DFT results

Task: estimate the HSE06 result for a cadmium-on-magnesium substitution in tetragonal Cu<sub>4</sub>MgCa<sub>2</sub> (#140) (substitution level 1/4).
Answer: density of states within about 0.4 eV of the Fermi level 0.374 states/eV per atom

Q: What does OFR2 give for tetragonal Nb<sub>7</sub>BaO<sub>9</sub> (#123)?
A: The density of states within about 0.4 eV of the Fermi level is 0.278 states/eV per atom.

Task: estimate the HSE06 result for a germanium-on-arsenic substitution in trigonal InB<sub>2</sub>P<sub>2</sub>As (#156) (substitution level 1/4).
Answer: density of states within about 0.4 eV of the Fermi level 0.072 states/eV per atom

Task: estimate the HSE06 result for a phosphorus-on-selenium substitution in monoclinic AuTlSe (#12) (substitution level 1/12).
Answer: density of states within about 0.4 eV of the Fermi level 0.116 states/eV per atom

Task: estimate the EV93 result for a cadmium-on-calcium substitution in tetragonal FeCaPN (#129) (substitution level 1/8).
Answer: density of states within about 0.4 eV of the Fermi level 0.369 states/eV per atom

Q: What does HSE06 give for a nitrogen-on-oxygen substitution (next to 2 Ta) in trigonal Ta<sub>2</sub>ScBa<sub>3</sub>O<sub>9</sub> (#164) (substitution level 1/18)?
A: The density of states within about 0.4 eV of the Fermi level is 0.142 states/eV per atom.

Q: What does BEEF-vdW give for a cadmium-on-vanadium substitution in hexagonal ordered VCl<sub>1.5</sub>Br<sub>1.5</sub> (#189) (substitution level 1/6)?
A: The density of states within about 0.4 eV of the Fermi level is 0.568 states/eV per atom, the spin polarisation near the Fermi level is 98.79 %, the net spin moment of the cell is 9 μB and the largest spin moment on one atom is 1.882 μB.

Task: estimate the r2SCAN result for neutral aluminum on the platinum site in rhombohedral Al<sub>4</sub>NiPtCo<sub>2</sub> (#166) (32-atom supercell).
Answer: density of states within about 0.4 eV of the Fermi level 0.257 states/eV per atom, spin polarisation near the Fermi level 8.26 % and largest spin moment on one atom 1.240 μB

Q: What does OFR2 give for a niobium-on-antimony substitution (site 3 of 3) in hexagonal Sb<sub>2</sub>Te (#164) (substitution level 1/24)?
A: The density of states within about 0.4 eV of the Fermi level is 0.333 states/eV per atom.

Task: estimate the r2SCAN+SOC result for a neutral Ir vacancy in MgSc4Ir2Cu (R-3m) (32-atom cell).
Answer: density of states within about 0.4 eV of the Fermi level 0.628 states/eV per atom

Q: What does PBEsol give for Ba6Ga5N (R-3c)?
A: The density of states within about 0.4 eV of the Fermi level is 0.474 states/eV per atom.

Q: What does r2SCAN give for a lutetium-on-palladium substitution in B2 CuPd (#221) (substitution level 1/16)?
A: The density of states within about 0.4 eV of the Fermi level is 0.412 states/eV per atom.

Task: estimate the r2SCAN+rVV10 result for a zirconium-on-titanium substitution in tetragonal ordered Hf<sub>0.5</sub>Ti<sub>0.5</sub>Ir<sub>2</sub>Zn (#123) (substitution level 1/4) (remark: doubtful: the average over energy may be far from the value at the Fermi level itself, and can even change the other way).
Answer: density of states within about 0.4 eV of the Fermi level 0.168 states/eV per atom

Q: What does WC give for a gold-on-nickel substitution (site 1 of 2) in trigonal Ni<sub>2</sub>PdCo<sub>7</sub> (#156) (doped with 25% gold)?
A: The density of states within about 0.4 eV of the Fermi level is 0.984 states/eV per atom, the spin polarisation near the Fermi level is -63.32 %, the net spin moment of the cell is 26.56 μB and the largest spin moment on one atom is 1.802 μB.

Task: estimate the r2SCAN result for a neutral gallium vacancy (5-fold site) in orthorhombic Ga<sub>3</sub>Pd<sub>4</sub>La<sub>2</sub>Si (#21) (30-atom supercell).
Answer: density of states within about 0.4 eV of the Fermi level 0.513 states/eV per atom

Task: estimate the BLYP result for YFeIn5 (P4/mmm).
Answer: density of states within about 0.4 eV of the Fermi level 0.481 states/eV per atom and largest spin moment on one atom 2.056 μB

Q: What does HSE06 give for a neutral molybdenum vacancy in rhombohedral MoTi<sub>3</sub>C<sub>4</sub> (#166) (32-atom supercell)?
A: The density of states within about 0.4 eV of the Fermi level is 0.177 states/eV per atom.

Task: estimate the r2SCAN+rVV10 result for tetragonal Ni<sub>9</sub>VMg<sub>2</sub> (#123) (remark: doubtful: the average over energy may be far from the value at the Fermi level itself, and can even change the other way).
Answer: density of states within about 0.4 eV of the Fermi level 0.667 states/eV per atom and spin polarisation near the Fermi level -49.53 %

Task: estimate the HSE06 result for Cu substituting for Al in Co2FeAl (Fm-3m) (1 in 8).
Answer: density of states within about 0.4 eV of the Fermi level 0.200 states/eV per atom, spin polarisation near the Fermi level 24.25 %, net spin moment of the cell 44 μB and largest spin moment on one atom 3.177 μB

Task: estimate the OFR2 result for trigonal Fe<sub>2</sub>ScBa<sub>3</sub>O<sub>9</sub> (#164).
Answer: density of states within about 0.4 eV of the Fermi level 0.241 states/eV per atom, spin polarisation near the Fermi level 17.64 % and largest spin moment on one atom 2.758 μB

Task: estimate the r2SCAN+D4 result for Sr2Zn4InAl3 (C222).
Answer: density of states within about 0.4 eV of the Fermi level 0.352 states/eV per atom

Task: estimate the r2SCAN result for a silicon-on-gallium substitution in hexagonal Ga<sub>3</sub>Ta<sub>2</sub>Hf<sub>3</sub> (#193) (substitution level 1/12).
Answer: density of states within about 0.4 eV of the Fermi level 0.450 states/eV per atom

Q: What does r2SCAN give for a chlorine-on-selenium substitution (site 5 of 5) in triclinic W<sub>3</sub>NbSe<sub>5</sub>Te<sub>3</sub> (#1) (substitution level 1/10)?
A: The density of states within about 0.4 eV of the Fermi level is 0.332 states/eV per atom.

Task: estimate the HSE06 result for ZrNb4CrC6 (P2/m) (remark: not the ground state).
Answer: density of states within about 0.4 eV of the Fermi level 0.233 states/eV per atom, spin polarisation near the Fermi level 6.53 % and largest spin moment on one atom 2.648 μB